With r²SCAN+rVV10, we obtain for the etch step (*Si)(*SiH)2SiCl + HF(g) → (*Si)(*SiH)SiClF + *SiH2 (HF breaking the Si-Si chain bond) on hydrogen-terminated silicon (110) with one Si-H bond per top-layer atom (supercell cross-section 1.25 nm²) (remark: not checked against measurements) an E_ads of the reactant (negative if bound) of -0.24 eV and a reaction energy ΔE_r (product relative to isolated reactants) of 0.19 eV. Calculations on the reaction NiO(tmeda)* → NiO* + tmeda* on Ni(111) (tmeda: tetramethylethylenediamine) with RPBE//rev-vdW-DF2 (remark: the saddle has no imaginary mode on a rigid slab; DFT didn't follow the whole path) yield an E_a from the adsorbed reactant of 1.78 eV. Calculations on an N atom (bonded to 2 H and C, and to Hf of the surface; donating an H bond to O) of intact adsorbed aniline on hydroxylated (1̄11) surface of monoclinic HfO₂ (2.3 terminal OH/nm², 2.3 bridging OH/nm², 2.3 H₂O/nm²) (surface concentration Γ = 0.76 nm⁻²) with r²SCAN+rVV10 yield a shortest N-H bond distance of 1.01 Å, a longest N–H bond length of 1.02 Å, a bonded N–C distance of 1.42 Å, an adsorbate–surface N–Hf bond length of 2.46 Å, a H···O distance of the donated hydrogen bond of 2.15 Å and a vertical offset Δz from the highest non-H atom of the pre-adsorption surface of 0.5 Å. Calculations on the gas-phase dissociative ionization e⁻ + Co(MeCp)(C4H6) → Co(MeCp)⁺ + 1,3-C4H6 + 2 e⁻ (ligand: butadiene) with PBE0-D3(BJ)//ωB97X-D3(BJ) (remark: not checked against measurements; the double hybrid and the other functionals disagree) yield an E_th (thermochemical, 0 K) of 8.88 eV. Calculations on single Sb atom on freestanding monolayer 1H-TaS₂ with an O_S substitutional defect in the upper face (at the transition state for crossing the sheet) with rev-vdW-DF2 yield a minimum Sb–O separation of 2.36 Å. Calculations on an ordered monolayer of the amine C12H27N (R-NH2 → RNH2*, R = dodecyl) on bare CoSi2(111), ending in a Si-Co-Si trilayer (4.1 molecules per nm², 2 per cell) with optB88-vdW on rev-vdW-DF2 geometries (remark: this kind of calculation missed its lab check; such changes were mostly too negative; noisy by about 0.05 eV; not every molecule is bonded to the surface) yield a work function shift ΔΦ on coating of -2.40 eV. Calculations on W at the Hf position in HfO₄Zr (Pc) (polar orthorhombic phase, Hf and Zr in alternate (001) planes, charge 0, spin 1, about C1 symmetry, nucleus: W with 7 O at 2.03 to 2.26 Å, part of the defect and with the most spin) with r²SCAN on HSE06 geometries yield a Voronoi spin population of the atom of 1.473 electrons. With PBE0-D3(BJ)//ωB97X-D3(BJ), we obtain for the gas-phase dissociative ionization e⁻ + Zr(vinyl)(NMe2)3 → Zr(NMe2)3⁺ + C2H3 + 2 e⁻ (remark: not checked against measurements) an E_th (thermochemical, 0 K) of 8.60 eV. Calculations on the reactant complex of the gas-phase abstraction Mo((CH3)3CN)2(N(CH3)2)2 + OH → Mo((CH3)3CN)2(CH3NCH2)(N(CH3)2) + H2O (total electron spin 1/2) with PW6B95-D3(BJ)//ωB97X-D3(BJ) (remark: not checked against measurements) yield an enthalpy relative to the separated reactants at 298 K of -153.9 kJ mol⁻¹. With HSE, we obtain for As at the Al position in α-Al₂O₃ (R3̄c) (μ_tot(q = -3) = 1 μB, μ_tot(q = -4) = 0 μB, q = -4 in a metastable atomic configuration) (remark: one charge is never the lowest (negative U); an unsure charge correction) a mass-weighted displacement ΔQ between charge states -3 and -4 of 3.04 amu^½ Å and a ΔR_max between charge states -3 and -4 of 0.23 Å. With DD-PBE0 on HSE06 geometries, we obtain for a Li interstitial defect paired with N at the O position in OZn (charge +1, spin 1/2, about Cs symmetry, nucleus: Zn with 3 O at 1.91 to 2.08 Å, 1 N at 1.96 Å and 1 Li at 2.38 Å, 1.96 Å from the atom with the most spin, mean of 2 alike) (remark: the isotropic part lacks core polarization) an a_iso(⁶⁷Zn) of -22.0 MHz and an axial hyperfine parameter b(⁶⁷Zn) (where A∥ = a + 2b) of -1.72 MHz. Calculations on an O atom (bonded to 1 In, 2 Ga and 1 Zn; 3.09 Å from the defect) at interstitial H (charge -1; as H on metal; nearest metals Zn at 1.6 Å, Zn at 1.8 Å, In at 2.6 Å, Ga at 3.1 Å and Ga at 3.4 Å) in amorphous In-Ga-Zn oxide (In:Ga:Zn = 2:3:1) with HSE06 on r²SCAN geometries (remark: such values missed their lab check; a learned potential made the glass; usually not the lowest form at this charge; includes a lasting rearrangement of the glass) yield a ¹⁷O quadrupole coupling C_Q (eQV_zz/h) of 3.63 MHz. Calculations on β-Si₃N₄(0001) (6.0 OH/nm², 6.0 NH/nm²) after uptake of 1.3 HCl/nm² (1.50 nm^2 surface supercell) with RPBE//r²SCAN+rVV10 (remark: a rebuilt layer, which a real surface needn't reach; the starting surface has a lower form) yield a ΔV_vac relative to the unmodified surface, referenced to the bulk-like potential in the slab interior of 0.05 eV. Calculations on a freestanding 0.98-nm-diameter nanowire oriented along the [100] direction of orthorhombic PtSi (Pnma) (modeled as a periodic Pt₁₄Si₁₄ cell of 28 atoms) with r²SCAN (remark: not checked against measurements; partly reconstructed from the ideal cut) yield an energy ΔE above the bulk crystalline phase (T = 0 K) of 0.555 eV/atom and a surface excess energy based on nominal area at 0 K of 1.44 J/m2. Calculations on Ag at the Bi position in rhombohedral Bi₂Se₃ (R3̄m) with r²SCAN+rVV10 (remark: the spin is unsure) yield an unpaired electron count at charge -1 of 1, an unpaired electron count at charge -2 of 0.0 and an Ag local moment for q = -1 (PAW sphere) of 0.17 Bohr magnetons. With PBEsol on HSE06 geometries, we obtain for a H interstitial defect paired with Ca at the Al position in AlN (charge +1, spin 1/2, about C1 symmetry, nucleus: H with 1 N at 1.03 Å, part of the defect, 4.69 Å from the atom with the most spin) an isotropic component of the ¹H hyperfine tensor of 0.43 MHz, an axial component b of the ¹H hyperfine tensor (with A∥ = a + 2b) of 0.79 MHz and a Voronoi spin population of the atom of 0.001 electrons. With HSE, we obtain for F at the O position paired with F at the O position in quartz-type GeO₂ (charge -1, spin 1/2, about C1 symmetry, nucleus: O with 2 Ge at 1.72 to 1.82 Å, 4.06 Å from the atom with the most spin) (remark: this charge is never the stable one) an isotropic hyperfine interaction with the oxygen-17 nucleus of -48.8 MHz, an anisotropic ¹⁷O hyperfine coupling constant b (A∥ = a + 2b) of -12.0 MHz, an e²qQ/h for ¹⁷O of -6.54 MHz, an asymmetry parameter of the electric-field-gradient (EFG) tensor of 0.81, a Voronoi spin population of the atom of 0.071 electrons and a s-orbital spin population in the atom's PAW sphere of 0.006 electrons. With r²SCAN on r²SCAN+rVV10 geometries, we obtain for a C atom (in C10H24N3W; bonded to 3 H and C; one of 6 alike) of reacted W(NtBu)2(NMe2)2 (split into C10H24N3W (on Mo) and C2H6N (on Mo)) on clean Mo(110) (surface concentration Γ = 0.65 nm⁻²) (remark: other products may be lower; the hole is probably overscreened in this small cell; a charge-transfer final state, so the main line may lie higher) a Bader atomic charge q(C) in the core-hole final state, hole charge counted of -1.10 e and a number of electrons gained by the adsorbate on core-hole formation from Bader analysis, which overestimates the charge transfer of 0.67. With GGA-PBEsol, we obtain for the band of the O-H stretch of hydrogen-bonded OH bonded to Al and Si (one mode per cell) at the reacting site after the step Al-O-H* + HfCl4 → Al-O-HfCl3* + HCl (earlier: AlMe3 monomer binds at O-H and loses Me as CH4, then H2O replaces the grafted group's Me with OH, releasing CH4 (twice)) on alpha-cristobalite SiO₂ (101) surface carrying 4.9 × 10¹⁴ single silanols/cm² (supercell cross-section 1.6 nm²) (remark: the product may have lower forms) a ⟨d⟩ of the stretching bonds of 1.019 Å. With HISS, we obtain for O vacancy in the vicinity of the a-Al₂O₃/a-ZrO₂ interface (distance to interface 1 = 2.0 Å, in a-ZrO₂, Zr coordination number 3) (remark: one site in one model; a metastable level in HSE06; a nearby site is lower; a lower state of another sort isn't counted; the same calculation in HSE06 missed its lab check) a +1/0 trap level above the valence band edge of amorphous ZrO₂ of 4.73 eV. With ωB97X-D3(BJ), we obtain for the complex of the products Y(N(CH₃)₂)Cl₂ and Al(N(CH₃)₂)2Cl formed in the gas-phase ligand exchange of YCl₃ with Al(N(CH₃)₂)3 (singlet state) a d(Y–Cl) for the bond broken by the reaction of 4.72 Å, an Y-Cl Mayer bond order (bond broken by the reaction) of 0.00, a d(Al–N) for the bond broken by the reaction of 1.94 Å, an Al-N Mayer bond order (bond broken by the reaction) of 0.64, an Y–N distance (bond formed in the reaction) of 2.30 Å and an Y-N MBO (bond formed on reaction) of 0.52. With GGA-PBEsol, we obtain for Mg/Nb co-doped orthorhombic Pbcn HfO₂ with 3.12% Mg and 6.25% Nb on the cation sites (stress-free, Hf₂₉Nb₂MgO₆₄ SQS supercell, one configuration) (remark: not checked against measurements) an E − E_Pca2_1 of 52.4 meV per formula unit. With r²SCAN ΔSCF, we obtain for an O atom (neighbours Ga at 1.81 Å (which has 4 O), Ga at 1.84 Å (4 O), Ga at 2.03 Å (5 O)) in Ga₂O₃ with an amorphous structure (quenched structure 7, no defects) (remark: not checked against measurements; a learned potential made the glass) a core-electron binding energy shift ΔCEBE of O 1s from the O mean in the defect-free film of 0.47 eV. Calculations on NbN (Fm-3m) (in biaxial tension in (100), equal strains in the plane, free along its normal) with r²SCAN (remark: in r2SCAN the structure is unstable, or nearly so, even before it's strained) yield a volumetric strain under a biaxial strain of 12% of 19.6 %, a volumetric strain under a biaxial strain of 14% of 23.1 %, a volumetric strain under a biaxial strain of 16% of 26.6 % and a volumetric strain under a biaxial strain of 18% of 30.2 %. With r²SCAN+rVV10, we obtain for zinc blende Al0.75Sc0.25N with Mg on 8.33% of the cation sites and Hf on 8.33% of the cation sites (stress-free, one quasi-random Al28Sc12Hf4Mg4N48 cell) an effective coordination number of Al of 4.0, a mean Al bond length of 1.914 Å, an effective coordination number of Sc of 3.9, a mean Sc bond length of 2.070 Å, an effective coordination number of Mg of 4.0 and a mean Mg bond length of 2.073 Å. With GGA-PBEsol, we obtain for the band of the bend of OH bonded to Si (one mode per cell) at the reacting site after the step O-SiH2(NEt2)* + H2O → O-SiH2(OH)* + HNEt2 (earlier: SiH2(NEt2)2 binds at O-H and loses NEt2 as HNEt2) on amorphous InGaZnO₄ with 6.9 OH/nm² (supercell cross-section 1.2 nm²) (remark: not checked against measurements; one small patch, and a learned potential made the glass; the product may have lower forms; rough, from few k-points) an IR intensity per cell summed over both in-plane directions of 110 km/mol. Calculations on Zn at the Si position in 4H-CSi (P6₃mc) (Si(h) site, total magnetization 3 μ_B (q = +1) and 2 μ_B (q = 0)) with DD-r²SCAN (remark: the spin is unsure; such values missed their lab check) yield a PL FWHM (0 K, electron capture, initial charge +1) of 0.33 eV. Calculations on the aqueous oxidation of the Si-B bond of SiF3-BH3⁻ (a cluster model of boron-doped silicon) by peracetic acid (1 M etchant, +3 explicit H2O, multi-step oxidation) with r²SCAN-D4/SMD//B3LYP-D4 (remark: this method missed its lab check; the change with temperature is unreliable) yield a log10 of the reaction rate per bond in 1/s from the Eyring equation at 80 °C with 1 M etchant of -0.5. Calculations on an In atom (bonded to 5 O; to 6 O without the defect; 2.30 Å from the defect) at an O vacancy (charge 0; the missing O was bonded to 3 In; nearest metals In at 1.7 Å, In at 2.0 Å, In at 2.3 Å, Ga at 3.0 Å and Ga at 3.5 Å) in amorphous phase of In-Ga-Zn-O with 3:2:1 cation stoichiometry with LAK on r²SCAN geometries (remark: such values missed their lab check, which had only other elements; a learned potential made the glass) yield a ¹¹⁵In quadrupolar coupling constant C_Q of 218 MHz. Calculations on a surface Ge atom (bonded to H and 2 Ge, and to In of the adsorbate; 0.1 Å above the adsorbate-free surface's top heavy atom) beside reacted InCl3 (inserted into a surface Ge-Si bond) on Si0.5Ge0.5(100)-(2×1), with one H on each dimer atom (coverage 0.82 per nm²) with r²SCAN ΔSCF on r²SCAN+rVV10 geometries (remark: its lab check passed, but had no case like this; one random arrangement of the alloy; a 3p hole stands in for the 3d one; other products may be lower) yield a BE(Ge 3d5/2) relative to E_vac of the surface prior to adsorption (single-line experimental calibration) of 33.80 eV, a Ge 3d5/2 chemical shift referenced to the substrate's own Ge 3d5/2 line of 0.16 eV, a Ge 3d5/2 initial-state shift vs. the substrate line of -0.01 eV and a final-state contribution to the Ge 3d5/2 core-level shift relative to the substrate peak of 0.17 eV. Calculations on OH⁻-mediated Ge–Si bond scission in the SiGe model cluster GeH₂(SiH₃)-SiH₃ in water (1 M etchant, +4 explicit H2O, direct reaction, no adduct formed) with ωB97M-V/SMD//B3LYP-D4 (remark: this method missed its lab check; the change with temperature is unreliable; ωB97M-V's barriers for Ge and SiGe are far above those from measured etch rates) yield a maximum Gibbs energy rise from the reactants or any minimum to a later transition state at 80 °C of 129.4 kJ mol⁻¹ and a log10 of the reaction rate per bond in 1/s from the Eyring equation at 80 °C with 1 M etchant of -6.3. With DFT-LDA, we obtain for an NbOI2-type monolayer of NbOBr2 (at +2% strain along the metal-oxygen chain axis with the other axis held, in a form with the cell's two metals shifted opposite ways, on the polar form's lattice) (remark: not checked against measurements) a relative energy vs. the polar state of 8.09 meV per 8-atom cell.